First-principles data

r2SCAN gives an O atom (bonded to 2 Ga and 1 Zn; 3.58 Å from the defect) at interstitial H (charge -1; as a hydroxyl; nearest metals Zn at 2.3 Å, Ga at 2.3 Å, In at 2.5 Å, Ga at 2.8 Å and In at 2.8 Å) in amorphous InGaZnO4 (cooled at 3 K/ps) (remark: such values missed their lab check; a learned potential made the glass; it may ionize in a larger cell; metals trap two of the electrons, and in HSE06 such forms are almost never as stable as charge +1) a ¹⁷O QCC (C_Q) of 5.60 MHz and a quadrupolar asymmetry of 0.14.